an O vacancy with added Cl near the interface of amorphous SiO2 on amorphous InGaZnO4 (model 2), 1.7 Å into the amorphous SiO2 from interface 1 by TASK (remark: one site in one model; shallow levels aren't counted; a nearby site is lower; a lower state of another sort isn't counted) => stable charge across the gap of amorphous InGaZnO4 1 e